DFT results

reaction NbO(OH)3(g) + e⁻ → Nb(OH)3(g) + O⁻(g) | CCSD(T)//ωB97X-D3(BJ) (remark: not checked against measurements; a ground state's spin is unsure) | thermochemical threshold energy at 0 K 6.52 eV
tantalum carbide (TaC) [Fm$\bar{3}$m], vacancy-assisted Al migration, at a C lattice site with a paired C vacancy, rich limits bounded by the pure elements or by spontaneously forming vacancies, no competing compounds included | r2SCAN meta-GGA (remark: this method missed its lab check; diffusion in real samples may be far faster) | activation energy of diffusion with equilibrium vacancies (Ta-rich) 2.11 eV | activation energy of diffusion with equilibrium vacancies (C-rich) 2.74 eV
amorphous SiO$_{2}$ with 4.1×10¹⁴ OH/cm², HfCl4 adsorbed on a full inhibitor layer of butanoic acid (bound by nPrCOOH + OH* → C4H7O2* + H2O; 3.4 per nm²), less one molecule per cell,, supercell area of 1.45 nm² | transition-state theory on optB88-vdW//r²SCAN+rVV10 (remark: not checked against measurements; one patch of a glass that a learned potential made; the slab has a lower form; with estimated vibrations) | Arrhenius activation energy of molecular desorption (250 °C) 1.83 eV | log10 of the rate constant of molecular desorption in s⁻¹ (150 °C) -3.8 | log10 of the rate constant of molecular desorption in s⁻¹ (250 °C) 0.3 | log10 of the rate constant of molecular desorption in s⁻¹ (350 °C) 3.2
F_Co defect 0.2 Å beneath the Al/Co-terminated (110) surface of CoAl, F does not stay on-site when relaxed | r²SCAN+rVV10 on rescaled rev-vdW-DF2 geometries (remark: the same calculation in rev-vdW-DF2 missed its lab check on pure metals; the slab may have a lower magnetic state; run without spin, though it may be magnetic) | substitution energy (F taken from gaseous HF minus ½ H2, Co returned to ferromagnetic solid Co) -1.00 eV | segregation energy (from the like site 4.1 Å deep, negative if this site is favored) -3.61 eV
polar Pca2₁ ZrO$_{2}$ containing Ni on 3.12% of cation sites together with compensating O-site vacancies on 1.56% of O sites, zero stress, one Zr$_{31}$NiO$_{63}$ SQS supercell, coherent switching path through the t-phase | DFT-LDA (remark: not checked against measurements) | energy of the reversed state relative to the start, with the dopants left in place 15.1 meV per formula unit | spontaneous polarization (half the charge switched along c) 50.8 μC/cm²
InGaZnO$_{4}$ (amorphous, low density, 5.24 g/cm³), 24 Ga atoms, defect-free quenched configuration #4 | HSE06 on r²SCAN geometries (remark: such values missed their lab check; a learned potential made the glass) | mean size of the quadrupole coupling C_Q of ⁷¹Ga (over all) 16.4 MHz | mean size of the quadrupole coupling C_Q of ⁷¹Ga (over the 22 bonded to 4 O) 16.4 MHz
β-Ga2O3 [C2/m], N on O's site, on the O site with 3 Ga neighbours at a mean 1.91 Å, net spin 1 μB at charge +2 and 0 μB at charge +1, in a metastable form at charge +1 | r²SCAN + one-dimensional multiphonon theory with HSE06 coupling (remark: other routes probably dominate; such values missed their lab check badly, and real capture can be far faster) | direct multiphonon capture cross-section at 300 K (electron capture at charge +2) 1.3e-14 cm²
Ge–H oxidation in GeH$_{2}$(SiH$_{3}$)–H (SiGe model cluster) by HO$_{2}$⁻(aq), microsolvated by 3 additional waters, 1 mol/L etchant, concerted oxidation | DLPNO-CCSD(T)/CBS//B3LYP-D4 plus ωB97M-V/SMD solvation (remark: this method missed its lab check; B3LYP-D4 and ωB97M-V disagree, so the saddle may be misplaced; ωB97M-V's barriers for Ge and SiGe are far above those from measured etch rates) | Gibbs energy barrier at 25 °C (largest rise from the reactants or any minimum reached first) 112.5 kJ/mol | log10 of the Eyring rate per bond in s⁻¹ (25 °C, 1 mol/L of etchant) -6.9
bare monoclinic HfO$_{2}$(001) substrate, ordered monolayer of the alcohol C8H18O (R-OH → RO* + H*, R = octyl, H* on a surface anion), areal density 2.53 nm⁻², 2-molecule supercell | rev-vdW-DF2 (remark: this kind of calculation missed its lab check) | monolayer thickness (from the uncoated surface's top atom to the molecules', not counting H) 5.9 Å
reaction SnFI$_{3}$(g) → SnFI$_{2}$(g) + I(g) | B2GP-PLYP-D3(BJ)//ωB97X-D3(BJ) (remark: not checked against measurements) | bond dissociation energy at 0 K 2.35 eV
amorphous oxide of In and Zn in the atomic ratio 1:2, Zn atom (with a share of the trapped electrons; neighbours O at 1.95, 2.03 and 2.06 Å; nearest metal In at 2.62 Å; 2.6 Å from the defect) at interstitial H (charge -1; as a hydroxyl; nearest metals Zn at 2.5 Å, Zn at 2.5 Å, Zn at 2.6 Å, Zn at 2.6 Å and In at 2.7 Å) | r2SCAN meta-GGA (remark: such values missed their lab check; a learned potential made the glass; it may ionize in a larger cell; metals trap two of the electrons, and in HSE06 such forms are almost never as stable as charge +1) | quadrupole coupling C_Q of ⁶⁷Zn 17.8 MHz | field-gradient asymmetry η 0.84
gas-phase dissociation GaMe(Me-amd) → GaMe + Me-amd, Me-amd: N,N'-dimethylacetamidinato | B2GP-PLYP-D3(BJ)//ωB97X-D3(BJ) (remark: not checked against measurements) | bond dissociation energy at 0 K 2.45 eV